formula & symmetry & theory & magnetic moment [μB per atom] \\
\hline
Li2VAlO4 & Pmmn & HSE06+D3(BJ) & 0.25 \\